Simulation summary

compound	system	method	remark	¹⁷O quadrupolar coupling constant C_Q [MHz]
amorphous InGaZnO4 of low density (5.53 g/cm³)	O atom (bonded to 3 Ga; to 1 In and 3 Ga without the defect; 3.71 Å from the defect) at an O vacancy holding one H (charge +1; as H on metal; the missing O was bonded to 3 Ga and 1 Zn; nearest metals Ga at 2.1 Å, Zn at 2.2 Å, Ga at 2.4 Å, Ga at 2.5 Å and Ga at 3.1 Å)	HSE06 on r²SCAN geometries	such values missed their lab check; a learned potential made the glass; the structure isn't a minimum in HSE06	4.87